DFT results

monoclinic zirconium tetraiodide in C2/c | HSE06 | computed band gap 2.6 eV
monoclinic tritin tetroxide in P2₁/c | r2SCAN+rVV10 | CBM effective mass 0.57 mₑ
orthorhombic BaPd₂Si₂ in Cmcm | r2SCAN | elastic shear modulus 29.8 GPa | modulus of elasticity in tension 77.3 GPa | Poisson ratio 0.30 | calculated density 5.97 g/cm³ | B 58.6 GPa | universal anisotropic index 5.4
orthorhombic Y₂Ag₂Si₃ in Cmcm | r2SCAN | Bader partial charge averaged over Y sites 1.65 e | Bader partial charge averaged over Ag sites -0.49 e | Bader partial charge averaged over Si sites -0.78 e
orthorhombic MgAu₂Ga₃ in Immm | r2SCAN | Ga–Ga nearest-neighbor distance 2.41 Å | NN Au–Ga separation 2.53 Å | NN Mg–Au separation 2.89 Å
TiV8Mo3 in P3m1 | r2SCAN | cell volume per atom 14 A^3/atom
Fe7Co2 in P-3m1 | r2SCAN | relative change in magnetic moment per unit volumetric strain, (dM/M)/(dV/V) 0.50 | B 192 GPa
MgTi5Mn4 in P4/mmm | r2SCAN | ħω_p (intraband, unscreened) 3.00 eV | lowest of the three principal unscreened plasma energies 1.99 eV | lowest bulk plasmon energy 15.42 eV | solar energy absorption of an opaque layer 43 % | visible transmittance T_vis at a film thickness of 10 nm 19 % | bandwidth of hyperbolic dispersion 0.00 eV
trigonal magnesium hexafluorogermanate in P312 | r2SCAN | ΔE_hull 23 meV/atom | E_coh 4.47 eV/atom | calculated density 3.97 g/cm³
orthorhombic lanthanum monogermanide in Pnma | r2SCAN | max. atomic-sphere spin moment m_s 0.07 μ_B
trigonal ordered W₀.₅Mo₀.₅TeSe in P3m1 | HSE06 | computed band gap 1.0 eV
monoclinic ordered PtGe₀.₇₅Si₀.₂₅ in Pm | r2SCAN | N_5d(E_F) of Pt in states/(eV·Pt atom) 0.19 | N_4s(E_F) of Ge in states/(eV·Ge atom) 0.075 | N_4p(E_F) of Ge in states/(eV·Ge atom) 0.17 | N_3p(E_F) of Si in states/(eV·Si atom) 0.15
orthorhombic RbNpO₂(CO₃) in Pmn2₁ | r2SCAN+U | NN C–O separation 1.28 Å | NN Np–O separation 1.83 Å | NN Rb–O separation 2.82 Å
orthorhombic Mg₂NiRhGe₂ in Ibam | r2SCAN | reflectivity (450 nm) 37 % | reflectivity (550 nm) 50 % | reflectivity (633 nm) 49 % | reflectivity (650 nm) 49 %
rhombohedral Li₃CaReN₃ in R-3 | r2SCAN | electron density-of-states effective mass 3.2 mₑ | effective density of states at the conduction band edge at 300 K 1.4e+20 cm⁻³ | energy difference between the first and second conduction bands 0.10 eV | m_h* 1.5 mₑ | m_h* (DOS) 4.1 mₑ | valence band effective density of states N_v at 300 K 2.1e+20 cm⁻³
rhombohedral NaLa₂SbO₆ in R-3 | r2SCAN | average Bader volume of Na 7.1 Å^3 | average Bader volume of La 19.0 Å^3 | average Bader volume of Sb 8.6 Å^3 | average Bader volume of O 14.0 Å^3